Crystal & System & Method & Remark & E$_{z}$ in the film (+z along the out-of-plane polarization) [MV/cm] \\
\hline
ferroelectric Pca2_1 Hf$_{0.5}$Zr$_{0.5}$O$_{2}$(111) film sandwiched between Ru(0001) electrodes under short-circuit conditions & 6-cation-layer ordered-alloy film, hcp Ru coherently strained to it, single domain, abrupt interfaces, cubic fluorite as the polarization reference, 1/2 N added at the top contact per cation of the outermost layer, polarized upward & r²SCAN+rVV10 & not checked against measurements & 2.0 \\